Simulation summary

Task: estimate the scalar-relativistic MP2 result for a pair of neutral Mg and Br atoms in vacuum (lowest electronic state found, classical scattering by the repulsive part of the potential, by centre-of-mass energy) (remark: not checked against measurements).
Answer: transport cross section at 100 eV 3.35 Å²

Task: estimate the r²SCAN ΔSCF on r²SCAN+rVV10 geometries result for a C atom (bonded to 3 H and N; one of 3 alike) of intact adsorbed NMe3 on amorphous HfO2 bearing 6.7 OH groups per square nanometer (coverage 0.84 per nm²) (remark: its lab check passed, but had no case like this; one small patch, and a learned potential made the glass).
Answer: C 1s core ionization energy (relative to the vacuum level of the surface with no adsorbate, calibrated using one experimental peak) 290.36 eV

Task: estimate the ωB97X-D3(BJ) result for gaseous TaF5(PH3) (name: pentafluoro(phosphine)tantalum).
Answer: shortest Ta–F bond length (central atom to ligand) 1.857 Å, longest Ta(center)–F(ligand) distance 1.888 Å, d(Ta–P) 2.739 Å, F-Ta-F bond angle (min.) 88 °, largest fluorine–tantalum–fluorine bond angle 161 ° and smallest ∠(F–Ta–P) 79 °

Q: What does DFT (r2SCAN) give for a Zn atom (bonded to 4 O; 3.03 Å from the defect) at interstitial H (charge -1; as a hydroxyl; nearest metals In at 2.5 Å, Zn at 2.5 Å, In at 2.9 Å, Zn at 3.0 Å and In at 3.2 Å) in amorphous oxide with a metal composition of In:Ga:Zn = 2:2:1 (remark: such values missed their lab check; a learned potential made the glass; metals trap two of the electrons, and in HSE06 such forms are almost never as stable as charge +1; includes a lasting rearrangement of the glass)?
A: The QCC C_Q for Zn-67 is 10.7 MHz and the EFG asymmetry parameter η is 0.28.

Q: What does ωB97M-V//ωB97X-D3(BJ) give for gaseous CrMe2 (name: dimethylchromium) (remark: not checked against measurements)?
A: The adiabatic IE with rearrangement upon ionization is 6.27 eV, the adiabatic electron affinity EA_ad is 0.91 eV and the anion vertical detachment energy is 1.37 eV.

Q: What does r²SCAN+rVV10 give for the reaction Si-O + H2O → Si-OH + H-O of one molecule with one Si-O bond in non-crystalline Al2SiO5 (lowest found in a search over such bonds) (remark: this method missed its lab check on reaction energies; a learned potential made the glass; the search is unsure in glasses with a metal)?
A: The ΔE_rxn (vs. free molecule + empty glass, negative = favourable) is -1.08 eV.

Q: What does LAK with a full core hole on r²SCAN geometries give for an O atom (neighbours Ga at 1.87 Å (which has 4 O), Ga at 2.01 Å (5 O), Zn at 2.06 Å (4 O), Zn at 2.08 Å (4 O)) in amorphous oxide with a metal composition of In:Ga:Zn = 1:1:4 (defect-free, quenched sample 2, 1 eV broadening, energy scale calibrated to ZnO's measured peak) (remark: such values missed their lab check; a learned potential made the glass)?
A: The O K-edge absorption onset at a cross section of 0.25 Mb is 533.05 eV, the O K-edge absorption centroid position in the 528–548 eV window is 538.47 eV, the energy of the 1st of 2 peaks in the oxygen K-edge X-ray absorption spectrum is 535.4 eV and the position of the 2nd of 2 oxygen K-edge absorption peaks is 537.0 eV.

Q: What does transition-state theory on ωB97M(2)//PBE0-D3(BJ) give for the gas-phase reaction Mg(OiPr)2 + NH3 → Mg(NH2)(OiPr) + iPrOH (remark: not checked against measurements; the saddle lies below the separated products; the reactants first form a complex; the barrier from the reactants' complex may be much higher)?
A: The log10 of the pseudo-first-order rate constant in s⁻¹ at 100 Pa of co-reactant and 200 °C is 2.5, the log10 of the pseudo-first-order rate constant in s⁻¹ at 100 Pa of co-reactant and 300 °C is 3.7 and the log10 of the pseudo-first-order rate constant in s⁻¹ at 100 Pa of co-reactant and 400 °C is 4.5.

Task: estimate the PBEsol on r²SCAN+rVV10 geometries result for an MFM capacitor at V = 0 (film: Pca21 Hf0.5Zr0.5O2 (111), both electrodes: Ru (0001)) (6 cation planes thick, ordered alloy, hcp Ru strained to fit the film, abrupt single-domain model, polarization counted from cubic fluorite, with 1/2 O removed and 1/2 N added for each outermost cation at its top interface, polarized away from the top interface) (remark: the same calculation in HSE06 missed its lab check).
Answer: electron barrier height for polarization directed away from the interface 1.44 eV, Schottky barrier for electrons Φ_Bn (P toward the contact) 1.76 eV, hole Schottky barrier height with polarization pointing away from the interface 2.58 eV and p-type SBH (polarization into the interface) 2.26 eV

Q: What does DFT-PBEsol give for random substitution of tungsten by silicon in cubic W (Im-3m) (6.0 per 100 lattice sites)?
A: The typical d_NN(Si–Si) is 3.30 Å, the typical shortest Si–W distance for each Si atom is 2.68 Å and the typical d_NN(W–W) is 2.70 Å.

Task: estimate the ωB97M-V without VV10//ωB97X-D3(BJ) result for gaseous AsH2 (name: arsenic dihydride) (remark: not checked against measurements).
Answer: isotropic static electronic polarizability 5.17 Å³

Q: What does transition-state theory on r²SCAN+rVV10 (no better than guessing on published processes) give for the initial uptake of tetrakis(dimethylamido)molybdenum after the inhibitor aniline (100 Pa; a full layer wherever it stays) on clean TiN(100) vs. a-SiO2 with 4.1 OH/nm² (precursor at 10 Pa) (remark: this method missed its lab check on sticking probabilities; first steps on ideal surfaces, not a film's selectivity; one patch of a glass that a learned potential made; the limits are for a further step that takes 1 s or no time; the slab has a lower form; this approach missed its lab check on selectivity; uptake on SiO2 may be too high; uptake on TiN(100) is rough)?
A: The lower limit of log10 of the uptake rate on TiN(100) over that on SiO2 at 150 °C is -54.1, the lower limit of log10 of the uptake rate on TiN(100) over that on SiO2 at 250 °C is -45.9, the lower limit of log10 of the uptake rate on TiN(100) over that on SiO2 at 350 °C is -40.2, the upper bound of the log10 uptake-rate ratio of TiN(100) to SiO2 at 150 °C is -52.7, the upper bound of the log10 uptake-rate ratio of TiN(100) to SiO2 at 250 °C is -44.6 and the upper bound of the log10 uptake-rate ratio of TiN(100) to SiO2 at 350 °C is -39.2.

Q: What does transition-state theory on r²SCAN+rVV10 give for the etch step (*Ge)2(*SiH)GeH + HF(g) → (*Ge)2GeHF + *SiH2 (HF breaking the Ge-Si dimer bond) on Si0.5Ge0.5(100)-(2×1) with one H per dimer atom (1.22 nm² cell) (remark: this method missed its lab check on barriers; one random arrangement of the alloy)?
A: The log10 of the pseudo-first-order rate constant in s⁻¹ per free site, from the gas at 1 Torr and 25 °C is -18.9, the log10 of the pseudo-first-order rate constant in s⁻¹ per free site, from the gas at 1 Torr and 250 °C is -9.3, the log10 of the pseudo-first-order rate constant in s⁻¹ per free site, from the gas at 1 Torr and 600 °C is -4.1 and the log10 of the rate coefficient in s⁻¹ for crossing the activation barrier from the adsorbed state, 25 °C is -12.5.

Q: What does DFT (r2SCAN) give for La_Hf in the W(110)/m-HfO2(010)/W(110) stack (10.5 Å from the electrode's outer plane at interface 1, in the monoclinic HfO2, at a site bonded to 7 O, 9.4×10¹³ per cm²) (remark: one site in one model)?
A: The defect charge q for the Fermi level at that of the electrode is -1 e, the number of electrons the electrode gains from the defect, from Bader analysis is -0.27, the Q_Bader(La) is 2.14 e and the nearest-neighbour distance of the La atom (La–O) is 2.24 Å.

Task: estimate the PBE0-D3(BJ) result for gaseous LaCl3(OMe2).
Answer: dipole moment μ 4.73 D, orbital energy of the HOMO -8.43 eV, calculated frontier orbital energy gap 7.21 eV, zero-point correction 221.1 kJ/mol, S° at T = 298 K 477 J/(mol K) and harmonic vibrational frequency of the most intense IR band 309 1/cm

Q: What does rev-vdW-DF2 give for H2 adsorbed on Si-terminated CoSi2(111) precovered with 13.5 Si per nm² (1.12 nm² cell) (remark: this method missed its lab check on clean surfaces)?
A: The binding energy to the surface (negative if bound) is -0.07 eV and the shift in adsorption energy vs. the clean surface (positive if weaker) is -0.02 eV.

Task: estimate the ωB97M-V/SMD//B3LYP-D4 result for the aqueous cleavage of the Sn-O bond of Sn(OH)3-OSn(OH)3 (a cluster model of SnO2) by OH⁻ (6 further explicit waters, etchant at 1 mol/L, hydrolysis) (remark: this method missed its lab check; includes the metal's uptake of water; the metal may hold too few waters; forms with a further bridge, which can be much lower, were left out).
Answer: electronic energy of the reactant complex relative to the isolated reactants -264.1 kJ/mol, transition-state electronic energy for Sn–O bond cleavage relative to separated reactants -213.7 kJ/mol and electronic energy change from the isolated reactants to the product complex -215.4 kJ/mol

Q: What does HSE06 ΔSCF on r²SCAN+rVV10 geometries give for an O atom (in Cl2OV; bonded to V; accepting an H bond from O) of the adsorbed product of the step O-H* + VOCl3 → O-VOCl2* + HCl on silanol-terminated SiO2 (α-cristobalite, (101) face) with 4.9 single ≡Si–OH sites per nm² (coverage 0.61 per nm²) (remark: not checked against measurements; the product may have lower forms)?
A: The ΔBE(O 1s) vs. O bonded to V in VOCl3(g) is -0.75 eV.

Task: estimate the binary-encounter-Bethe (BEB) theory on Hartree-Fock orbitals with an ωB97M-V threshold result for gaseous B(O)H (name: hydridooxoboron) (remark: not checked against measurements).
Answer: electron-impact total ionization cross section (TICS) at 15 eV 0.147 Å², electron-impact total ionization cross section (TICS) at 20 eV 0.764 Å², electron-impact total ionization cross section (TICS) at 30 eV 1.90 Å², electron-impact total ionization cross section (TICS) at 50 eV 2.94 Å², electron-impact total ionization cross section (TICS) at 70 eV 3.27 Å² and electron-impact total ionization cross section (TICS) at 100 eV 3.32 Å²

Task: estimate the r²SCAN+rVV10 result for the reaction Si-O + HCl → Si-Cl + H-O of one molecule with one Si-O bond in amorphous carbon-doped silicon oxide (SiCOH) with a methyl/Si molar ratio of unity (represented by Si22C22O33H66) (at one 1.65 Å bond picked for a low product, with the attacked Si bonded to 3 O and 1 C, and the leaving O to 2 Si at an angle of 128° to the bond, at the transition state) (remark: the glass is a bond-switching model).
Answer: Si–O distance (attacked atom to leaving atom) 2.13 Å, distance between the attacked Si and the Cl of the molecule 2.30 Å, r(Cl_mol···H_transferred) 2.03 Å and d(O_leaving–H_transferred) 0.99 Å

Q: What does r²SCAN+rVV10 give for wurtzite AlN with Ga on 4.17% of the cation sites and Y on 4.17% of the cation sites (stress-free, one quasi-random Al44Ga2Y2N48 cell) (remark: not checked against measurements)?
A: The lattice parameter a is 3.137 Å and the lattice constant c is 5.011 Å.

Task: estimate the hybrid DFT (HSE06) result for a substitutional Hf impurity in Ge-I (in its lowest form at each charge).
Answer: relaxation volume in charge state 0 15.2 Å³, formation energy sensitivity to equibiaxial tensile strain in the (001) plane for the defect with charge 0, ∂E_form/∂ε -89 meV/% and strain derivative of the defect formation energy under uniaxial tension along [110], charge state 0 -44 meV/%

Q: What does PBE0-D3(BJ)//ωB97X-D3(BJ) give for the Ag(CO)⁺ + Cl + 2e⁻ channel in electron ionization of gaseous AgCl(CO) (remark: not checked against measurements)?
A: The thermochemical threshold at 0 K is 10.77 eV.

Q: What does HSE06 on r²SCAN+rVV10 geometries give for polar o-Hf0.5Zr0.5O2 co-doped on the cation sublattice with Sc (6.25%) and Ta (6.25%) (stress-free, one quasi-random Hf14Zr14Sc2Ta2O64 cell, uniform polarization reversal with oxygen crossing the cation planes, through Pbcm) (remark: not checked against measurements)?
A: The energy barrier for polarization reversal is 175.6 meV per formula unit.